Simulation summary

Pd10CdNi (C2/m, monoclinic) was studied in AM05 (remark: doubtful: it includes the strain energy of another functional's geometry), where its energy of mixing from Pd5Ni and Pd5Cd in the C2/m structure equals 8.456 meV/atom.